crystal  case  method  Hirshfeld fragment charge (first reactant) [e]
the reactant complex of the gas-phase oxidative addition Ni(PF3)3 + HI → NiHI(PF3)3  singlet  ωB97X-V  -0.23